formula  case  theory  remark  isotropic ¹³C hyperfine coupling a [MHz]  axial ¹³C hyperfine coupling b (A∥ = a + 2b) [MHz]  net spin on the atom (in its Voronoi cell) [electrons]
4H-SiC  vacancy-oxygen pair (v_Si–O_i), 4H polytype, charge +1, spin 1/2, on the hexagonal site of Si, about Cs symmetry, nucleus: C with 4 Si at 1.88 to 1.89 Å, 2.88 Å from the atom with the most spin, mean of 2 alike  PBEsol on HSE06 geometries  a lower, rearranged state exists  16.6  4.54  0.044